Calculated properties

TiN(111) slab capped by a complete O plane in place of the next N plane, with one O–H bond per three capping O atoms, surface Ti atom (bonded to 3 O, and to O and C of the adsorbate; 0.7 Å above the adsorbate-free surface's top heavy atom) beside intact adsorbed benzaldehyde, surface coverage 1.08 nm⁻² | r2SCAN on r2SCAN+rVV10 geometries (remark: an idealized termination; a bond of the surface opens) | Bader atomic charge q(Ti) in the electronic ground state 2.04 e | Bader charge on Ti in the core-hole state, including the charge of the hole 1.72 e
amorphous oxide with a metal composition of In:Ga:Zn = 3:1:2, Ga atom (bonded to 5 O; 3.19 Å from the defect) at interstitial H (charge -1; as H on metal; nearest metals In at 1.7 Å, Ga at 1.9 Å, Zn at 2.9 Å, Ga at 3.0 Å and Ga at 3.2 Å) | HSE06 on r2SCAN geometries (remark: such values missed their lab check; a learned potential made the glass; usually not the lowest form at this charge) | ⁷¹Ga C_Q -18.1 MHz